Simulation summary

tetragonal Ni₂CuGa in P4/mmm, on the lattice of Pt2CuGa by r²SCAN -> average nearest-neighbor distance ⟨dNN⟩ 2.661 angstrom, average distance from the Ni site to its 12 nearest neighbors 2.709 angstrom